clean Ru(0001), reaction Hf(NMe2)4 → C8H23HfN4* + H* (by C-H scission; Hf(NMe2)4 = tetrakis(dimethylamido)hafnium) at a full inhibitor layer of butylsilane (bound by SiH3(nBu) → SiC4H10* + H2; 6.3 per nm²), less one molecule per cell,, surface cell area 1.57 nm², p = 10 Pa; transition-state theory on r2SCAN+rVV10 (remark: not checked against measurements; a surface atom is drawn up, over an unknown barrier; from a constrained structure, not a true saddle; the final products' energy is unknown; the reference layer relaxed to a lower form; with estimated vibrations); log10 of net reaction events per site per second at 150 °C, disregarding competing reactions -64.9; log10 of net reaction events per site per second at 250 °C, disregarding competing reactions -53.8; log10 of net reaction events per site per second at 350 °C, disregarding competing reactions -46.2
bare W(110), reaction C7H18NSi* → CH2* + C6H16NSi* at a full inhibitor layer of (diethylamino)trimethylsilane (bound by SiMe3(NEt2) → SiC7H18N* + ½ H2; 2.0 per nm²), 1.48 nm² cell; transition-state theory on optB88-vdW//r2SCAN+rVV10 (remark: r2SCAN+rVV10 missed its lab check on layers' densities and losses; faster ways of decomposing weren't searched; the product can fall back, so it assumes a further step that takes 1 s; the products may lie far above their lowest places; with estimated vibrations); log10 of net reaction events per site per second at 150 °C, disregarding competing reactions 4.7; log10 of net reaction events per site per second at 250 °C, disregarding competing reactions 3.7; log10 of net reaction events per site per second at 350 °C, disregarding competing reactions 2.9; log10 of net reaction events per site per second at 450 °C, disregarding competing reactions 2.4
bare cubic TaN(100), distorted, reaction HfCpCl3 → Hf(C5H5)Cl2* + Cl* (HfCpCl3 = trichloro(cyclopentadienyl)hafnium), 1.54 nm² cell, gas at 10 Pa; transition-state theory on rev-vdW-DF2//r2SCAN+rVV10 (remark: this method missed its lab check on sticking probabilities; a structure isn't fully relaxed; its electronic state is in doubt; the ideal slab's distortion is peculiar to this cell; the product can fall back, so it assumes a further step that takes 1 s); log10 of net reaction events per site per second at 150 °C, disregarding competing reactions -1.0; log10 of net reaction events per site per second at 250 °C, disregarding competing reactions -0.6; log10 of net reaction events per site per second at 350 °C, disregarding competing reactions -0.4; log10 of net reaction events per site per second at 450 °C, disregarding competing reactions -0.3
methylated amorphous SiO2 (a model of SiOCH), with 2.8 Si-CH3 and 1.4 OH per nm², reaction [C7H17NO2Si]H* + Ru(EtCp)2 → [C7H17NO2Si]Ru(EtCp)* + EtCpH (Ru(EtCp)2 = bis(ethylcyclopentadienyl)ruthenium) at a full inhibitor layer of (3-aminopropyl)triethoxysilane (bound by APTES + H* → SiC7H18NO2* + C2H6O; 0.7 per nm²), 1.45 nm² cell, gas at 10 Pa; transition-state theory on rev-vdW-DF2//r2SCAN+rVV10 (remark: not checked against measurements; an unconfirmed saddle; one patch of a glass that a learned potential made; the separated products may be too high; the slab may have a lower form; with estimated vibrations); log10 of net reaction events per site per second at 150 °C, disregarding competing reactions -21.3; log10 of net reaction events per site per second at 250 °C, disregarding competing reactions -16.4; log10 of net reaction events per site per second at 350 °C, disregarding competing reactions -13.1
clean Cu(111), reaction HfCl4 → HfCl3* + Cl* at a full inhibitor layer of thiophene (bound by thiophene → C4H3S* + ½ H2; 4.7 per nm²), surface cell area 1.48 nm², p = 10 Pa; transition-state theory on rev-vdW-DF2//r2SCAN+rVV10 (remark: not checked against measurements; the inhibitors move aside, over an unknown barrier; the product can fall back, so it assumes a further step that takes 1 s; with estimated vibrations); log10 of net reaction events per site per second at 150 °C, disregarding competing reactions -23.7; log10 of net reaction events per site per second at 250 °C, disregarding competing reactions -21.5; log10 of net reaction events per site per second at 350 °C, disregarding competing reactions -20.0
amorphous HfO<sub>2</sub> film surface with an areal OH density of 6.7/nm², reaction [C2H2N3]* + HfCp(NMe2)3 → NMe2* + [C2H2N3]Hf(C5H5)(NMe2)2* (HfCp(NMe2)3 = (cyclopentadienyl)tris(dimethylamido)hafnium) at a full inhibitor layer of 1,2,4-triazole (bound by triazole + OH* → C2H2N3* + H2O; 4.2 per nm²), less one molecule per cell,, surface cell area 1.19 nm², p = 10 Pa; transition-state theory on rev-vdW-DF2//r2SCAN+rVV10 (remark: not checked against measurements; an unconfirmed saddle; one patch of a glass that a learned potential made; the product can fall back, so it assumes a further step that takes 1 s; with estimated vibrations); log10 of net reaction events per site per second at 150 °C, disregarding competing reactions -15.7; log10 of net reaction events per site per second at 250 °C, disregarding competing reactions -15.0; log10 of net reaction events per site per second at 350 °C, disregarding competing reactions -15.7
hydroxylated m-ZrO<sub>2</sub>(-111) surface (4.5 bridging OH/nm²), reaction Si(nPr)(OMe)3 → Si(nPr)(OMe)2* + OMe* (with one of the surface's OH pulled off it and onto the Si; Si(nPr)(OMe)3 = trimethoxy(propyl)silane), surface cell area 1.33 nm², p = 10 Pa; transition-state theory on r2SCAN+rVV10 (remark: this method missed its lab check on sticking probabilities; a higher saddle may lie on the way; includes a rearrangement of the surface; the product can fall back, so it assumes a further step that takes 1 s; with estimated vibrations); log10 of net reaction events per site per second at 150 °C, disregarding competing reactions -4.6; log10 of net reaction events per site per second at 250 °C, disregarding competing reactions -3.7; log10 of net reaction events per site per second at 350 °C, disregarding competing reactions -5.1; log10 of net reaction events per site per second at 450 °C, disregarding competing reactions -7.1
clean Pt(111), reaction MoCl5 → MoCl4* + Cl* at a full inhibitor layer of butanal (bound by butanal → C4H7O* + ½ H2; 5.4 per nm²), surface cell area 1.67 nm², p = 10 Pa; transition-state theory on r2SCAN+rVV10 (remark: not checked against measurements; a product has no bond to the surface, and might desorb; the adsorbed precursor is ionized, so this holds only at about one per cell; the inhibitors move aside, over an unknown barrier; the product can fall back, so it assumes a further step that takes 1 s; the reference layer relaxed to a lower form; with estimated vibrations); log10 of net reaction events per site per second at 250 °C, disregarding competing reactions -9.7; log10 of net reaction events per site per second at 400 °C, disregarding competing reactions -10.6; log10 of net reaction events per site per second at 550 °C, disregarding competing reactions -11.1
clean Rh(111), reaction Ru(EtCp)2 → Ru(EtCp)* + EtCp* (Ru(EtCp)2 = bis(ethylcyclopentadienyl)ruthenium) at a full inhibitor layer of (dimethylamino)trimethylsilane (bound by SiMe3(NMe2) → SiC5H14N* + ½ H2; 2.0 per nm²), less one molecule per cell,, surface cell area 0.99 nm², p = 10 Pa; transition-state theory on optB88-vdW//r2SCAN+rVV10 (remark: not checked against measurements; crowded by its periodic images; from a constrained structure, not a true saddle; its electronic state is in doubt; r2SCAN+rVV10's magnetism here may be an artefact; with estimated vibrations); log10 of net reaction events per site per second at 150 °C, disregarding competing reactions -1.8; log10 of net reaction events per site per second at 250 °C, disregarding competing reactions -1.7; log10 of net reaction events per site per second at 350 °C, disregarding competing reactions -1.8
amorphous Ta2O5 with 4.7 OH per nm², reaction Ru(cymene)(chd) → Ru(cymene)* + chd (Ru(cymene)(chd) = (1,3-cyclohexadiene)(p-cymene)ruthenium), 1.27 nm² cell, gas at 10 Pa; transition-state theory on optB88-vdW//r2SCAN+rVV10 (remark: r2SCAN+rVV10 missed its lab check on sticking probabilities; a lower path may exist; one patch of a glass that a learned potential made; the slab has a lower form; with estimated vibrations); log10 of net reaction events per site per second at 150 °C, disregarding competing reactions -20.6; log10 of net reaction events per site per second at 250 °C, disregarding competing reactions -14.4; log10 of net reaction events per site per second at 350 °C, disregarding competing reactions -12.0; log10 of net reaction events per site per second at 450 °C, disregarding competing reactions -10.4
amorphous WO<sub>3</sub> surface bearing 4.1 OH groups per square nanometer, a model of the native oxide on W metal, reaction O-H* + MoO2Cl2 → O-MoO2Cl* + HCl at a full inhibitor layer of 3-hexyne (bound by hexyne + H* → C6H11*; 2.7 per nm²), surface cell area 1.46 nm², p = 10 Pa; transition-state theory on rev-vdW-DF2//r2SCAN+rVV10 (remark: not checked against measurements; from a constrained structure, not a true saddle; one patch of a glass that a learned potential made; with estimated vibrations); log10 of net reaction events per site per second at 250 °C, disregarding competing reactions -13.4; log10 of net reaction events per site per second at 400 °C, disregarding competing reactions -10.6; log10 of net reaction events per site per second at 550 °C, disregarding competing reactions -8.7
clean Mo(110), reaction C8H10N* + H2 → PhNMe2 + H* at a full inhibitor layer of N,N-dimethylaniline (bound by PhNMe2 → C8H10N* + ½ H2; 2.0 per nm²), surface cell area 1.54 nm², p = 10 Pa; transition-state theory on rev-vdW-DF2//r2SCAN+rVV10 (remark: r2SCAN+rVV10 missed its lab check on layers' densities and losses; the loss may only thin the layer); log10 of net reaction events per site per second at 150 °C, disregarding competing reactions -21.3; log10 of net reaction events per site per second at 250 °C, disregarding competing reactions -13.3; log10 of net reaction events per site per second at 350 °C, disregarding competing reactions -8.7; log10 of net reaction events per site per second at 450 °C, disregarding competing reactions -6.2